crystal	case	theory	remark	anisotropic component (A∥ − A_iso)/2 of the ⁹¹Zr hyperfine tensor [MHz]
monoclinic zirconium dioxide	nearest-neighbor Ca_Zr–Vac_O pair, charge -1, spin 1/2, on the O site with 3 Zr at a mean 2.09 Å, about C1 symmetry, nucleus: Zr with 6 O at 2.05 to 2.27 Å, 3.48 Å from the atom with the most spin	PBEsol on HSE06 geometries	hardly checked against measurements for such a metal; the orbital term is left out, and may be large; the isotropic part lacks core polarization	-12.3